Computed values

We ran PBEsol on substitutional vanadium on the titanium site in Ti2PbBaO6 (space group I4mm, #107) (1 of 6 replaced) (remark: doubtful: the moment doesn't fit the electron count, so bands are partly filled on this k-mesh) and found that its total spin moment m_s of the cell is 0.758 μB and its highest spin moment of any atom is 0.633 μB.

We ran revPBE on substitutional bismuth on the titanium site in TiMg2GeO6 (space group R3, #146) (1 of 4 replaced) and found that its total spin moment m_s of the cell is 1 μB and its highest spin moment of any atom is 0.189 μB.

When a neutral Si-on-Os antisite (13-fold site) in OsSi (space group R3) (under +1% of biaxial strain in the (111) plane, 32-atom cell) is calculated with PBEsol (remark: doubtful: the moment doesn't fit the electron count, so bands are partly filled on this k-mesh), the total spin moment m_s of the cell is 0.837 μB and the highest spin moment of any atom is 0.067 μB.

We ran PBEsol on a neutral vacant gallium site in Ga2CuLiS4 (space group I-42m, #121) (calculated in a cell of 32 atoms) (remark: doubtful: the moment doesn't fit the electron count, so bands are partly filled on this k-mesh) and found that its total spin moment m_s of the cell is 0.554 μB and its highest spin moment of any atom is 0.046 μB.

When a neutral Ga vacancy (site 2 of 4) in Ga4Te3Se (space group P3m1) (32-atom cell) is calculated with r²SCAN+D3(BJ) (remark: doubtful), the total spin moment m_s of the cell is 0.334 μB and the highest spin moment of any atom is 0.043 μB.

When Cr substituting for Mn in Sr2MnO4 (space group I4/mmm) (1 in 4) is calculated with LDA, the total spin moment m_s of the cell is 1 μB and the highest spin moment of any atom is 2.137 μB.

When a neutral Be vacancy in Be4TeO7 (space group F-43m) (48-atom cell) is calculated with revPBE, the total spin moment m_s of the cell is 1.998 μB and the highest spin moment of any atom is 0.181 μB.

When Ti substituting for Y in LiYS2 (space group R-3m) (14.3% Ti) is calculated with PBE, the total spin moment m_s of the cell is 1.001 μB and the highest spin moment of any atom is 0.729 μB.

When a neutral vacant bismuth site (next to 6 Ba and 3 Na) in BiBaNa (space group P31m, #157) (calculated in a cell of 27 atoms) is calculated with HSEsol (remark: doubtful), the total spin moment m_s of the cell is 1 μB.

When a neutral vacant arsenic site (site 3 of 3) in ordered AlAs0.75Sb0.25 (space group P3m1, #156) (calculated in a cell of 32 atoms) is calculated with PBE (remark: doubtful), the total spin moment m_s of the cell is 0.307 μB and the highest spin moment of any atom is 0.015 μB.

We ran LDA on substitutional phosphorus on the sulfur site in ordered Ge0.5Si0.5S2 (space group I-4, #82) (1 of 20 replaced) and found that its total spin moment m_s of the cell is 1 μB and its highest spin moment of any atom is 0.754 μB.

When a neutral vacant titanium site (site 1 of 2) in Pt2Ti2GeSi (space group P-4m2, #115) (biaxially strained by -0.75% in the (001) plane, cell of 48 atoms) is calculated with HSE06 (remark: doubtful), the total spin moment m_s of the cell is 2 μB.

When a neutral vacant aluminum site (next to 1 As and 3 P) in ordered AlAs0.5P0.5 (space group P3m1, #156) (calculated in a cell of 32 atoms) is calculated with PBEsol (remark: doubtful: the moment doesn't fit the electron count, so bands are partly filled on this k-mesh), the total spin moment m_s of the cell is 1.35 μB and the highest spin moment of any atom is 0.370 μB.

When substitutional phosphorus on the carbon site (next to 3 Si and 1 Ti) in TiSiC2 (space group R3m, #160) (dopant: P, 7.14%) is calculated with r2SCAN (remark: doubtful: the moment doesn't fit the electron count, so bands are partly filled on this k-mesh), the total spin moment m_s of the cell is 0.556 μB and the highest spin moment of any atom is 0.088 μB.

We ran r2SCAN on substitutional antimony on the germanium site in GeSi2N4 (space group Cc, #9) (1 of 4 replaced) and found that its total spin moment m_s of the cell is 1 μB and its highest spin moment of any atom is 0.191 μB.

When a neutral vacant silicon site (site 4 of 6) in ordered Si0.5Ge0.5 (space group P1, #1) (calculated in a cell of 24 atoms) is calculated with HSE06, the total spin moment m_s of the cell is 0.000 μB and the highest spin moment of any atom is 0.000 μB.

We ran PBE on substitutional iron on the zirconium site in cubic ZrBaO3 (dopant: Fe, 14.3%) (remark: doubtful: the run may have ended in a false, metastable or unconverged electronic or spin state) and found that its total spin moment m_s of the cell is 2 μB and its highest spin moment of any atom is 1.819 μB.

We ran PBEsol on substitutional antimony on the selenium site in HgCdSSe (space group P3m1, #156) (1 of 9 replaced) (remark: doubtful: the moment doesn't fit the electron count, so bands are partly filled on this k-mesh) and found that its total spin moment m_s of the cell is 0.511 μB and its highest spin moment of any atom is 0.087 μB.

When substitutional mercury on the aluminum site in 2H delafossite AlAgO2 (doped with 12.5% mercury and biaxially strained by +1% in the (0001) plane) is calculated with PBE, the total spin moment m_s of the cell is 0.991 μB and the highest spin moment of any atom is 0.191 μB.

We ran PBEsol on substitutional tin on the aluminum site in calcite-type AlBO3 (1 of 8 replaced) and found that its total spin moment m_s of the cell is 1 μB and its highest spin moment of any atom is 0.202 μB.

We ran PBE on a neutral vacant tin site in beta-Sn3N4 (calculated in a cell of 28 atoms) and found that its total spin moment m_s of the cell is 4 μB and its highest spin moment of any atom is 0.773 μB.

When the neutral lithium interstitial in Ti3ZrHf4S16 (space group P-3m1, #164) (calculated in a cell of 24 atoms) is calculated with optB88-vdW (remark: doubtful), the total spin moment m_s of the cell is 0.024 μB and the highest spin moment of any atom is 0.006 μB.

We ran PBE+D3(BJ) on substitutional phosphorus on the sulfur site (next to 3 Pt) in PtSnS2Se2 (space group P3m1, #156) (1 of 8 replaced) (remark: doubtful: the moment doesn't fit the electron count, so bands are partly filled on this k-mesh) and found that its total spin moment m_s of the cell is 0.665 μB and its highest spin moment of any atom is 0.092 μB.

When neutral antimony on the sulfur site (next to 1 Bi and 2 Sb) in a sheet of BiSbS3 (calculated in a cell of 20 atoms) is calculated with PBE+D3, the total spin moment m_s of the cell is 1 μB and the highest spin moment of any atom is 0.125 μB.